Task: estimate the PBEsol on rescaled r2SCAN geometries result for the W-N pair (W on Cu's site and interstitial N) in Cu [Fm-3m] (108-site supercell, 1.86 Å apart, sharing 4 host neighbours, N beside 5 Cu) (remark: not checked against measurements).
Answer: binding energy (positive for attraction) 1.316 eV